Computed values

Crystal, Space group, Case, Method, Remark, Result
Mn2CoNi (110) surface, P4/mmm, 6.1 Å film, PBEsol, -, electronic density of states near the Fermi level (within about 0.2 eV) 1.163 states/eV per atom; spin polarization around the Fermi energy 26.80 %; largest on-site spin moment 3.449 μ_B
Y2NiPtSb2, P-4m2, -, HSEsol, -, calculated band gap 0.2 eV
tetragonal yttrium oxychloride, P4/nmm, "neutral O vacancy, 24-atom cell", PBE, -, calculated maximum gap around the Fermi energy 3.142 eV; calculated energy separation between the highest filled and lowest empty states 1.764 eV
W2S3Se, P-3m1, "neutral Se-on-S antisite (site 2 of 3), 36-atom cell", PBE+D3(BJ), -, calculated maximum gap around the Fermi energy 0.688 eV; calculated energy separation between the highest filled and lowest empty states 0.688 eV
NbWSi4 (100) surface, C2/m, 16.0 Å film, PBEsol, -, surface energy per unit area 2.4 J m⁻²
hafnium diselenide, P-3m1, "N-for-Se substitution, under -0.5% of biaxial strain in the (0001) plane, 25% N", PBE, doubtful, M_tot per cell 0.384 μ_B; largest on-site spin moment 0.146 μ_B
Co3NiSi8, I4/mmm, "neutral Si interstitial, 24-atom cell, from the pure elements", r2SCAN, doubtful: it includes the strain energy of another functional's geometry, defect formation energy 3.6 eV
ordered Sb2Se1.5TeS0.5, Cm, -, PBE+D3(BJ), -, crystal density 6.086 g cm⁻³; average nearest-neighbor distance 2.813 Å; lattice parameter a 19.36 Å; length of lattice vector b 4.085 Å; lattice parameter c 7.040 Å; cell angle beta (conventional cell) 97.70 °
YLuV2O8, I-4, -, PBE, -, average high-frequency dielectric constant 5.021; isotropically averaged refractive index n(λ → ∞) 2.241; birefringence (n_e − n_o) -0.115
hexagonal germanium dioxide, -, "Bi-for-Ge substitution, 16.7% Bi", LDA, -, M_tot per cell 0.995 μ_B; largest on-site spin moment 0.185 μ_B
ordered HgS0.5Se0.5, P3m1, "Ga-for-Hg substitution (site 3 of 6), 1 in 18", PBE, doubtful: it includes the strain energy of another functional's geometry, substitutional energy -0.8 eV
BiF3, Pnma, "(001) surface, 7.6 Å film", HSE06, -, electron affinity (EA) 3.0 eV
LiOsO3, R-3c, "(11-20) surface, 5.1 Å film", PBE, -, WF 5.1 eV
IGZO, R3m, "F-for-O substitution (next to 3 In and 1 Zn), 1 in 16", PBE+D4, doubtful: it includes the strain energy of another functional's geometry, substitutional energy 0.1 eV
ordered ZnS0.6Se0.4, I-4m2, "Ga-for-Zn substitution (next to 4 S), 1 in 25", MACE-MPA-0 (machine-learned potential), -, substitutional energy 0.6 eV
C49 titanium disilicide (110) surface, Cmcm, 10.3 Å film, PBE, -, surface energy per unit area 1.8 J m⁻²